Calculated properties

amorphous WO3, reaction W-O + HCl → W-Cl + H-O of one molecule with one W-O bond, at one 1.81 Å bond picked as typical, with the attacked W bonded to 4 O, and the leaving O to 2 W at an angle of 124° to the bond by rev-vdW-DF2 on r2SCAN+rVV10 geometries (remark: not checked against measurements; a learned potential made the glass; its cells are open ones, with large voids; the search is unsure in glasses with a metal) → energy of the molecule beside the bond before it reacts (relative to the free gas and the empty glass) -0.47 eV
amorphous phase of GeSe, reaction Ge-Se + H2O → Ge-OH + H-Se of one molecule with one Ge-Se bond, single 2.52 Å bond picked for low TS energy, attacked Ge 3-fold coordinated by Se, leaving Se 2-fold coordinated by Ge, bond angle at that Se 89° by PBE0-D3(BJ) on r2SCAN+rVV10 geometries (remark: not checked against measurements; a learned potential made the glass) → energy of the molecule beside the bond before it reacts (relative to the free gas and the empty glass) -0.37 eV